Calculations on NH2-covered Al-terminated Ni2Al3(10-11) (periodic surface cell of 1.21 square nanometres) with optB88-vdW//rev-vdW-DF2 (remark: not checked against measurements; the surface itself rearranges) yield an average formation energy per adsorbed species at 10.8 per square nanometre, relative to NH3 and H2 in the gas phase of -1.05 eV, an average formation energy per adsorbed species at 11.6 per square nanometre, relative to NH3 and H2 in the gas phase of -0.95 eV and an average formation energy per adsorbed species at 13.2 per square nanometre, relative to NH3 and H2 in the gas phase of -0.81 eV.
With rev-vdW-DF2, we obtain for an adlayer of acac on Al/Cu-terminated θ-CuAl2(101) (1.88 nm² cell, acac: acetylacetonate) (remark: not checked against measurements; at best metastable in rev-vdW-DF2; lies above a mixture of thinner and denser layers in rev-vdW-DF2) a Ē_f per adsorbate (θ = 2.7 nm⁻², zero of energy: CH4(g), H2O(g), H2(g)) of 3.63 eV.
With r2SCAN+rVV10//rev-vdW-DF2, we obtain for an adlayer of ZrCp on Al-terminated D023-ZrAl3(110) (periodic surface cell of 1.47 square nanometres) (remark: not checked against measurements; a forced packing, past saturation) a mean formation energy per adsorbate at 4.8 per nm², against Zr(s), CH4(g) and H2(g) of 4.99 eV.
With r2SCAN+rVV10//rev-vdW-DF2, we obtain for atomic F adlayer on Rh(100) (periodic surface cell of 1.16 square nanometres) (remark: a forced packing, past saturation) an E_form per adsorbate (mean, 18.9 nm⁻², F2(g) reference) of -2.17 eV.